Computed values

1. wurtzite aluminium phosphide: DFT (r2SCAN) bulk modulus K 90 GPa; vs expt.: AlP (F-43m): bulk modulus = 95 GPa
2. TlMnCl$_{3}$ (thallium manganese chloride) (Pnma, #62): r²SCAN+U+rVV10 bulk modulus K 30 GPa
3. Nb$_{10}$Ge$_{7}$ (P$\bar{3}$1m, #162): DFT (r2SCAN) bulk modulus K 186 GPa
4. Mg$_{3}$Rh$_{8}$B$_{6}$ (Fmmm, #69): DFT (r2SCAN) bulk modulus K 181 GPa
5. C$_{16}$H$_{16}$CdO$_{10}$S (C2, #5): r²SCAN+rVV10 bulk modulus K 19 GPa
6. In$_{6}$SbO$_{12}$ (R$\bar{3}$, #148): DFT (r2SCAN) bulk modulus K 172 GPa
7. Pt$_{5}$AgZn$_{4}$ (P4/mmm, #123): DFT (r2SCAN) bulk modulus K 190 GPa
8. Mg3MnRh4 (Pmmm): DFT (r2SCAN) bulk modulus K 139 GPa